DFT results

1. nickel disilicide (space group Fm3̄m, No. 225), N atoms dispersed at random in the lattice interstices, concentration of 5.8 per 100 host sites: r2SCAN on PBEsol geometries (remark: not fully relaxed) approximate percentage of the projected density of states at E_F on Ni atoms 65 %, approximate percentage of the projected density of states at E_F on Si atoms 32 %, approximate percentage of the projected density of states at E_F on N atoms 3 %
2. titanium (space group P6₃/mmc, No. 194), O atoms dispersed at random in the lattice interstices, concentration of 3.1 per 100 host sites: r2SCAN on PBEsol geometries approximate percentage of the projected density of states at E_F on Ti atoms 100 %, approximate percentage of the projected density of states at E_F on O atoms 0.0 %
3. NiSi (space group Pnma), antisite disorder, long-range order parameter 0.75, where 1 is ordered and 0 random: r2SCAN on PBEsol geometries (remark: the lattice partly rebuilt itself on relaxing; a cell changed shape, which a film might not allow; not fully relaxed) approximate percentage of the projected density of states at E_F on Ni atoms 82 %, approximate percentage of the projected density of states at E_F on Si atoms 17 %
4. molybdenum (space group Im3̄m, No. 229), C atoms dispersed at random in the lattice interstices, concentration of 6.0 per 100 host sites: r2SCAN on PBEsol geometries approximate percentage of the projected density of states at E_F on Mo atoms 99 %, approximate percentage of the projected density of states at E_F on C atoms 1 %
5. cobalt monosilicide (space group P2₁3, No. 198), P randomly substituted for Si, 12.0 defects per 100 lattice sites, i.e. 24% of the Si sublattice: r2SCAN on PBEsol geometries approximate percentage of the projected density of states at E_F on Co atoms 91 %, approximate percentage of the projected density of states at E_F on Si atoms 5 %, approximate percentage of the projected density of states at E_F on P atoms 4 %
6. ditantalum nitride (space group P3̄m1, No. 164), W randomly substituted for Ta, 3.0 defects per 100 lattice sites, i.e. 5% of the Ta sublattice: r2SCAN on PBEsol geometries approximate percentage of the projected density of states at E_F on Ta atoms 89 %, approximate percentage of the projected density of states at E_F on N atoms 5 %, approximate percentage of the projected density of states at E_F on W atoms 6 %
7. titanium disilicide (space group Fddd, No. 70), B randomly substituted for Si, 11.9 defects per 100 lattice sites, i.e. 18% of the Si sublattice: r2SCAN on PBEsol geometries approximate percentage of the projected density of states at E_F on Ti atoms 82 %, approximate percentage of the projected density of states at E_F on Si atoms 14 %, approximate percentage of the projected density of states at E_F on B atoms 4 %
8. Al₃Ru₂ (space group I4/mmm, No. 139), chemical (antisite) disorder, long-range order parameter S = 0.00, with 1 fully ordered and 0 fully disordered: r2SCAN on PBEsol geometries (remark: run without spin, though such a defect may be magnetic; the lattice partly rebuilt itself on relaxing; a cell changed shape, which a film might not allow) approximate percentage of the projected density of states at E_F on Al atoms 5 %, approximate percentage of the projected density of states at E_F on Ru atoms 95 %
9. Ir₈₀B₂₀ in amorphous form, amorphized by a melt-quench cycle: r2SCAN on PBEsol geometries (remark: a learned potential made the glass) rough fraction of the site-projected N(E_F) on Ir sites 99 %, rough fraction of the site-projected N(E_F) on B sites 1 %
10. rhodium (space group Fm3̄m, No. 225), Si randomly substituted for Rh, concentration of 12.0 per 100 host sites: r2SCAN on PBEsol geometries approximate percentage of the projected density of states at E_F on Rh atoms 100 %, approximate percentage of the projected density of states at E_F on Si atoms 0.0 %
11. titanium carbide (space group Fm3̄m, No. 225), randomly distributed C vacancies, 12.0 defects per 100 lattice sites, i.e. 24% of the C sublattice: r2SCAN on PBEsol geometries approximate percentage of the projected density of states at E_F on Ti atoms 94 %, approximate percentage of the projected density of states at E_F on C atoms 6 %
12. scandium trialuminide (space group Pm3̄m, No. 221), O atoms dispersed at random in the lattice interstices, concentration of 5.8 per 100 host sites: r2SCAN on PBEsol geometries approximate percentage of the projected density of states at E_F on Sc atoms 67 %, approximate percentage of the projected density of states at E_F on Al atoms 30 %, approximate percentage of the projected density of states at E_F on O atoms 3 %
13. Ta (space group Im-3m), randomly placed Al atoms on Ta sites, 6.0 per 100 lattice sites: r2SCAN on PBEsol geometries approximate percentage of the projected density of states at E_F on Ta atoms 100 %, approximate percentage of the projected density of states at E_F on Al atoms 0.0 %
14. molybdenum disilicide (space group I4/mmm, No. 139), H atoms dispersed at random in the lattice interstices, concentration of 3.2 per 100 host sites: r2SCAN on PBEsol geometries approximate percentage of the projected density of states at E_F on Mo atoms 81 %, approximate percentage of the projected density of states at E_F on Si atoms 19 %, approximate percentage of the projected density of states at E_F on H atoms 0.0 %
15. TiAl (space group P4/mmm), randomly placed Al vacancies, 2.9 per 100 lattice sites, or 6% of the Al sites: r2SCAN on PBEsol geometries approximate percentage of the projected density of states at E_F on Ti atoms 98 %, approximate percentage of the projected density of states at E_F on Al atoms 2 %
16. hafnium monosilicide (space group Pnma, No. 62), chemical (antisite) disorder, long-range order parameter S = 0.75, with 1 fully ordered and 0 fully disordered: r2SCAN on PBEsol geometries (remark: the lattice partly rebuilt itself on relaxing; a cell changed shape, which a film might not allow) approximate percentage of the projected density of states at E_F on Hf atoms 86 %, approximate percentage of the projected density of states at E_F on Si atoms 14 %
17. tantalum disilicide (space group P6₂22, No. 180), O atoms dispersed at random in the lattice interstices, concentration of 3.2 per 100 host sites: r2SCAN on PBEsol geometries (remark: the interstitials may not be on their most stable site) approximate percentage of the projected density of states at E_F on Ta atoms 83 %, approximate percentage of the projected density of states at E_F on Si atoms 16 %, approximate percentage of the projected density of states at E_F on O atoms 1 %
18. titanium trialuminide (space group I4/mmm, No. 139), Ti randomly substituted for Al, D0₂₂ structure, 12.0 defects per 100 lattice sites, i.e. 16% of the Al sublattice: r2SCAN on PBEsol geometries approximate percentage of the projected density of states at E_F on Ti atoms 95 %, approximate percentage of the projected density of states at E_F on Al atoms 5 %
19. HfSi2 (space group Cmcm), randomly placed Hf vacancies, 5.9 per 100 lattice sites, or 18% of the Hf sites: r2SCAN on PBEsol geometries approximate percentage of the projected density of states at E_F on Hf atoms 58 %, approximate percentage of the projected density of states at E_F on Si atoms 42 %
20. Ir (space group Fm-3m), randomly placed interstitial B atoms, 5.8 per 100 lattice sites: r2SCAN on PBEsol geometries approximate percentage of the projected density of states at E_F on Ir atoms 100 %, approximate percentage of the projected density of states at E_F on B atoms 0.0 %
21. W₅Si₃ in amorphous form, amorphized by a melt-quench cycle: r2SCAN on PBEsol geometries (remark: a learned potential made the glass) rough fraction of the site-projected N(E_F) on W sites 95 %, rough fraction of the site-projected N(E_F) on Si sites 5 %
22. vanadium disilicide (space group P6₂22, No. 180), randomly distributed V vacancies, 12.2 defects per 100 lattice sites, i.e. 37% of the V sublattice: r2SCAN on PBEsol geometries approximate percentage of the projected density of states at E_F on V atoms 76 %, approximate percentage of the projected density of states at E_F on Si atoms 24 %
23. Al₃Lu (space group Pm3̄m, No. 221), randomly distributed Al vacancies, 5.8 defects per 100 lattice sites, i.e. 8% of the Al sublattice: r2SCAN on PBEsol geometries approximate percentage of the projected density of states at E_F on Lu atoms 67 %, approximate percentage of the projected density of states at E_F on Al atoms 33 %
24. cobalt disilicide (space group Fm3̄m, No. 225), H atoms dispersed at random in the lattice interstices, concentration of 12.1 per 100 host sites: r2SCAN on PBEsol geometries (remark: not fully relaxed) approximate percentage of the projected density of states at E_F on Co atoms 77 %, approximate percentage of the projected density of states at E_F on Si atoms 23 %, approximate percentage of the projected density of states at E_F on H atoms 0.0 %